First-principles data

TiN(111) with a full layer of O on the sites of the next N layer and H on one O in three, band of the symmetric C-H stretch of CH3 bonded to Si (3 modes per cell) at the reacting site after the step O-H* + SiMe3(NMe2) → O-SiMe3* + HNMe2, simulation cell of 0.9 nm² by DFT-PBEsol (remark: not checked against measurements; an idealized termination; the product may have lower forms) => infrared intensity I_⊥ (per cell, field perpendicular to the surface plane) 21 km/mol